First-principles data

crystal & symmetry & method & enthalpy of formation [eV/atom] \\
\hline
6R-CaGe$_{2}$ & R$\bar{3}$m, #166 & DFT-r2SCAN & -0.56 \\
O3 Zn1 Zr1 & Pc, #7 & DFT-r2SCAN & -2.87 \\
Be2 C2 Mo1 & P6$_{3}$/mmc, #194 & r²SCANh & -0.24 \\
Al1 Sb3 Sn3 & P3m1, #156 & r²SCAN+rVV10 & -0.01 \\
VWSn2 & Cmmm & DFT-r2SCAN & 0.13 \\
Ca3 Se2 Te1 & C2/m, #12 & DFT-r2SCAN & -2.17 \\
C5 Fe2 Si1 Ti5 & P4/mmm, #123 & DFT-r2SCAN & -0.77 \\
Cr1 Pt4 Ti1 & Pmmm, #47 & DFT-PBEsol & -0.57 \\
Bi1 K1 O6 Ru1 Sc1 & R3, #146 & DFT-HSE06 & -1.80 \\
Se7 W1 Zr2 & P1, #1 & r²SCAN+rVV10 & -1.10 \\
Bi1 Fe4 La1 O9 & Pmc2$_{1}$, #26 & r²SCAN+U & -1.97 \\
Mo2Pt3 & Immm & DFT-r2SCAN & -0.32 \\
Sr2LaO3 & P-3m1 & DFT-r2SCAN & -2.97 \\
Au2 In1 Se5 Y1 & P1, #1 & r²SCAN+rVV10 & -0.73 \\
Yb2MoN4 & Pnma & DFT-r2SCAN & -1.11 \\
HfGe4Bi5 & P1 & r²SCAN+rVV10 & -0.04 \\